Simulation summary

An In atom (neighbours O at 2.08, 2.09, 2.12, 2.28 and 2.38 Å; nearest metal In at 3.29 Å; 4.12 Å from the defect) at an O vacancy (charge +1; the missing O was bonded to 4 In; nearest metals In at 1.9 Å, In at 2.2 Å, In at 2.3 Å, In at 2.6 Å and In at 3.6 Å) in In2O3 with an amorphous structure was studied in r2SCAN (remark: not checked against measurements; a learned potential made the glass; it may ionize in a larger cell; this method's Ga and In couplings were 30 to 70% too small in two measured radicals; the isotropic part lacks core polarization; this form is never the stable one in HSE06), where its A_iso(¹¹⁵In) equals 206 MHz, its smallest-magnitude principal value of the ¹¹⁵In hyperfine tensor equals 205 MHz, its principal hyperfine parameter Aii of ¹¹⁵In (second largest in magnitude) equals 205 MHz and its principal value of A(¹¹⁵In) with the largest magnitude equals 207 MHz. An In atom (neighbours O at 2.06, 2.10, 2.10, 2.18 and 2.21 Å; nearest metal In at 3.17 Å; 4.57 Å from the defect) at an O vacancy (charge +1; the missing O was bonded to 2 In and 1 Ga; nearest metals In at 1.9 Å, In at 2.0 Å, Ga at 2.6 Å, Ga at 2.7 Å and In at 3.5 Å) in amorphous InGaZnO4 was studied in LAK on r2SCAN geometries (remark: not checked against measurements; a learned potential made the glass; the isotropic part lacks core polarization), where its A_iso(¹¹⁵In) equals 25.4 MHz, its smallest-magnitude principal value of the ¹¹⁵In hyperfine tensor equals 24.6 MHz, its principal hyperfine parameter Aii of ¹¹⁵In (second largest in magnitude) equals 24.8 MHz and its principal value of A(¹¹⁵In) with the largest magnitude equals 27.0 MHz. Within LAK on r2SCAN geometries, an In atom (neighbours O at 2.12, 2.16, 2.21 and 2.24 Å; nearest metal Zn at 3.02 Å; 1.76 Å from the defect) with the most spin in its sphere at an O vacancy (charge +1; the missing O was bonded to 2 In and 2 Zn; nearest metals In at 1.8 Å, Zn at 2.3 Å, In at 2.6 Å, Zn at 3.2 Å and Zn at 3.3 Å) in amorphous In-Zn oxide (In:Zn = 1:3) (remark: not checked against measurements; a learned potential made the glass; it may ionize in a larger cell; the isotropic part lacks core polarization; this form is never the stable one in HSE06) is found to have an A_iso(¹¹⁵In) of 4260 MHz, a smallest-magnitude principal value of the ¹¹⁵In hyperfine tensor of 4163 MHz, a principal hyperfine parameter Aii of ¹¹⁵In (second largest in magnitude) of 4170 MHz and a principal value of A(¹¹⁵In) with the largest magnitude of 4447 MHz. An In atom (neighbours O at 2.04, 2.06, 2.20, 2.25, 2.43 and 2.45 Å; nearest metal Zn at 2.94 Å; 5.48 Å from the defect) at an O vacancy holding one H (charge 0; as H on metal; the missing O was bonded to 3 In and 1 Ga; nearest metals In at 1.8 Å, In at 1.9 Å, In at 2.5 Å, In at 3.3 Å and In at 3.4 Å) in a-In–Ga–Zn–O with cation ratio In:Ga:Zn = 4:1:1 was studied in HSE06 on r2SCAN geometries (remark: not checked against measurements; a learned potential made the glass; it may ionize in a larger cell; this method's Ga and In couplings were 30 to 70% too small in two measured radicals; the isotropic part lacks core polarization; this form is never the stable one in HSE06), where its A_iso(¹¹⁵In) equals 46.9 MHz, its smallest-magnitude principal value of the ¹¹⁵In hyperfine tensor equals 45.1 MHz, its principal hyperfine parameter Aii of ¹¹⁵In (second largest in magnitude) equals 45.4 MHz and its principal value of A(¹¹⁵In) with the largest magnitude equals 50.1 MHz. An In atom (neighbours O at 2.12, 2.13, 2.14, 2.15 and 2.31 Å; nearest metal In at 3.43 Å; 4.74 Å from the defect) at an O vacancy (charge +1; the missing O was bonded to 1 In and 2 Ga; nearest metals In at 1.5 Å, Ga at 1.8 Å, Ga at 3.5 Å, Ga at 3.5 Å and In at 3.5 Å) in indium gallium oxide (amorphous, 1 In per 1 Ga) was studied in LAK on r2SCAN geometries (remark: not checked against measurements; a learned potential made the glass; the isotropic part lacks core polarization; this form is never the stable one in HSE06), where its A_iso(¹¹⁵In) equals 39.9 MHz, its smallest-magnitude principal value of the ¹¹⁵In hyperfine tensor equals 37.8 MHz, its principal hyperfine parameter Aii of ¹¹⁵In (second largest in magnitude) equals 38.3 MHz and its principal value of A(¹¹⁵In) with the largest magnitude equals 43.7 MHz. Within LAK on r2SCAN geometries, an In atom (neighbours O at 2.01, 2.07, 2.11 and 2.14 Å; nearest metal In at 3.14 Å; 2.53 Å from the defect) at an O vacancy (charge +1; the missing O was bonded to 3 In and 1 Zn; nearest metals In at 2.1 Å, In at 2.5 Å, Zn at 2.6 Å, In at 2.9 Å and Zn at 3.4 Å) in indium zinc oxide (amorphous, 1 In per 1 Zn) (remark: not checked against measurements; a learned potential made the glass; it may ionize in a larger cell; the isotropic part lacks core polarization; this form is never the stable one in HSE06) is found to have an A_iso(¹¹⁵In) of 206 MHz, a smallest-magnitude principal value of the ¹¹⁵In hyperfine tensor of 188 MHz, a principal hyperfine parameter Aii of ¹¹⁵In (second largest in magnitude) of 193 MHz and a principal value of A(¹¹⁵In) with the largest magnitude of 237 MHz. An In atom (neighbours O at 2.09, 2.16, 2.16, 2.31 and 2.57 Å; nearest metal Ga at 3.18 Å; 2.05 Å from the defect) with the most spin in its sphere at an O vacancy holding one H (charge 0; as H on metal; the missing O was bonded to 1 In, 1 Ga and 2 Zn; nearest metals In at 2.0 Å, In at 2.0 Å, Zn at 2.1 Å, Ga at 2.6 Å and Zn at 3.3 Å) in amorphous In-Ga-Zn oxide (In:Ga:Zn = 1:1:2) was studied in HSE06 on r2SCAN geometries (remark: not checked against measurements; a learned potential made the glass; it may ionize in a larger cell; this method's Ga and In couplings were 30 to 70% too small in two measured radicals; the isotropic part lacks core polarization; this form is never the stable one in HSE06), where its A_iso(¹¹⁵In) equals 2199 MHz, its smallest-magnitude principal value of the ¹¹⁵In hyperfine tensor equals 2145 MHz, its principal hyperfine parameter Aii of ¹¹⁵In (second largest in magnitude) equals 2149 MHz and its principal value of A(¹¹⁵In) with the largest magnitude equals 2304 MHz. Within r2SCAN, an In atom (neighbours O at 2.13, 2.17, 2.18 and 2.18 Å; nearest metal Zn at 3.11 Å; 2.03 Å from the defect) with the most spin in its sphere at an O vacancy holding one H (charge 0; as H on metal; the missing O was bonded to 2 In and 1 Zn; nearest metals In at 2.0 Å, In at 2.0 Å, Zn at 3.0 Å, Zn at 3.3 Å and In at 3.7 Å) in indium zinc oxide (amorphous, 2 In per 1 Zn) (remark: not checked against measurements; a learned potential made the glass; it may ionize in a larger cell; this method's Ga and In couplings were 30 to 70% too small in two measured radicals; the isotropic part lacks core polarization; this form is never the stable one in HSE06) is found to have an A_iso(¹¹⁵In) of 4454 MHz, a smallest-magnitude principal value of the ¹¹⁵In hyperfine tensor of 4366 MHz, a principal hyperfine parameter Aii of ¹¹⁵In (second largest in magnitude) of 4369 MHz and a principal value of A(¹¹⁵In) with the largest magnitude of 4628 MHz. An In atom (neighbours O at 2.09, 2.19, 2.21, 2.26, 2.32 and 2.34 Å; nearest metal Zn at 3.00 Å; 5.55 Å from the defect) at an O vacancy (charge +1; the missing O was bonded to 1 In, 1 Ga and 1 Zn; nearest metals In at 2.1 Å, Ga at 2.2 Å, Zn at 2.4 Å, Zn at 3.2 Å and Ga at 3.2 Å) in a-In–Ga–Zn–O with cation ratio In:Ga:Zn = 1:3:6 was studied in LAK on r2SCAN geometries (remark: not checked against measurements; a learned potential made the glass; it may ionize in a larger cell; the isotropic part lacks core polarization; this form is never the stable one in HSE06), where its A_iso(¹¹⁵In) equals 179 MHz, its smallest-magnitude principal value of the ¹¹⁵In hyperfine tensor equals 175 MHz, its principal hyperfine parameter Aii of ¹¹⁵In (second largest in magnitude) equals 175 MHz and its principal value of A(¹¹⁵In) with the largest magnitude equals 188 MHz. An In atom (neighbours O at 2.13, 2.13, 2.16, 2.21, 2.21 and 2.42 Å; nearest metal In at 3.16 Å; 4.59 Å from the defect) at an O vacancy (charge +1; the missing O was bonded to 1 In, 1 Ga and 1 Zn; nearest metals Zn at 1.8 Å, In at 1.9 Å, Ga at 2.4 Å, Zn at 3.0 Å and In at 3.3 Å) in amorphous In-Ga-Zn oxide (In:Ga:Zn = 2:1:2) was studied in LAK on r2SCAN geometries (remark: not checked against measurements; a learned potential made the glass; the isotropic part lacks core polarization; this form is never the stable one in HSE06), where its A_iso(¹¹⁵In) equals 53.3 MHz, its smallest-magnitude principal value of the ¹¹⁵In hyperfine tensor equals 51.4 MHz, its principal hyperfine parameter Aii of ¹¹⁵In (second largest in magnitude) equals 51.6 MHz and its principal value of A(¹¹⁵In) with the largest magnitude equals 57.1 MHz. Within r2SCAN, an In atom (neighbours O at 2.11, 2.16, 2.17, 2.21 and 2.46 Å; nearest metal Zn at 3.02 Å; 2.11 Å from the defect) at an O vacancy (charge +1; the missing O was bonded to 3 In and 1 Zn; nearest metals Zn at 1.9 Å, In at 2.1 Å, In at 2.2 Å, In at 2.8 Å and Zn at 3.0 Å) in a-In–Ga–Zn–O with cation ratio In:Ga:Zn = 5:1:3 (remark: not checked against measurements; a learned potential made the glass; it may ionize in a larger cell; this method's Ga and In couplings were 30 to 70% too small in two measured radicals; the isotropic part lacks core polarization; this form is never the stable one in HSE06) is found to have an A_iso(¹¹⁵In) of 1549 MHz, a smallest-magnitude principal value of the ¹¹⁵In hyperfine tensor of 1511 MHz, a principal hyperfine parameter Aii of ¹¹⁵In (second largest in magnitude) of 1513 MHz and a principal value of A(¹¹⁵In) with the largest magnitude of 1622 MHz. An In atom (neighbours O at 2.11, 2.12, 2.16, 2.22 and 2.29 Å; nearest metal In at 3.28 Å; 5.09 Å from the defect) at an O vacancy (charge +1; the missing O was bonded to 2 In and 1 Ga; nearest metals Ga at 1.9 Å, In at 2.7 Å, Ga at 3.0 Å, Ga at 3.2 Å and In at 3.2 Å) in amorphous In-Ga oxide (In:Ga = 1:2) was studied in HSE06 on r2SCAN geometries (remark: not checked against measurements; a learned potential made the glass; it may ionize in a larger cell; this method's Ga and In couplings were 30 to 70% too small in two measured radicals; the isotropic part lacks core polarization; this form is never the stable one in HSE06), where its A_iso(¹¹⁵In) equals 177 MHz, its smallest-magnitude principal value of the ¹¹⁵In hyperfine tensor equals 176 MHz, its principal hyperfine parameter Aii of ¹¹⁵In (second largest in magnitude) equals 176 MHz and its principal value of A(¹¹⁵In) with the largest magnitude equals 179 MHz.